First-principles data

orthorhombic silver tantalate (Pnma)
functional: r2SCAN meta-GGA
hole eff. mass (b direction): 3.3 mₑ
m_h* along c: 4.8 mₑ
hole effective mass along [100]: 5.4 mₑ

Pb2ScPaS6 (R3)
functional: r2SCAN+rVV10
m_h* (ab plane): 2.2 mₑ
m_h* along c: 1.9 mₑ